DFT results

gas-phase reaction Ir(acac)(cod) → Ir(cod) + acac, acac: acetylacetonato, cod: 1,5-cyclooctadiene by a collision-limit estimate on r²SCAN-D4//PBE0-D3(BJ) (remark: not checked against measurements) → upper limit of log10 k∞ (k∞ in s⁻¹) at 200 °C -32.4, upper limit of log10 k∞ (k∞ in s⁻¹) at 300 °C -22.9, upper limit of log10 k∞ (k∞ in s⁻¹) at 400 °C -16.3
gas-phase reaction Cu(hfac)(NMe3) → Cu(hfac) + NMe3, hfac: hexafluoroacetylacetonato by a collision-limit estimate on PBE0-D3(BJ) (remark: not checked against measurements) → upper limit of log10 k∞ (k∞ in s⁻¹) at 200 °C 2.7, upper limit of log10 k∞ (k∞ in s⁻¹) at 300 °C 5.5, upper limit of log10 k∞ (k∞ in s⁻¹) at 400 °C 7.4
gas-phase reaction [MoI5]2 → 2 MoI5 by a collision-limit estimate on ωB97M-V//PBE0-D3(BJ) (remark: not checked against measurements; spin-contaminated; a ground state's spin is unsure; at the collision or kT/h limit) → upper limit of log10 k∞ (k∞ in s⁻¹) at 200 °C 13.0
gas-phase reaction [La(OEt)3]2 → 2 La(OEt)3 by a collision-limit estimate on r²SCAN-D4//PBE0-D3(BJ) (remark: not checked against measurements) → upper limit of log10 k∞ (k∞ in s⁻¹) at 200 °C -0.4, upper limit of log10 k∞ (k∞ in s⁻¹) at 300 °C 3.6, upper limit of log10 k∞ (k∞ in s⁻¹) at 400 °C 6.4